DFT results

HgSnAs₂ (R-3m) by the relaxation of a second structure type (r²SCAN+rVV10) -> E_g (DFT, chalcopyrite structure) 0.00 eV